Simulation summary

Compound; Space group; Method; Result
K2Ag2TeSe4; C2/m; r2SCAN+rVV10; calculated energy band gap 0.0 eV
V2Ru3Si; Cmmm; r2SCAN; "μ_0M_s 0.25 T; spin polarization of the density of states at the Fermi level 59 %"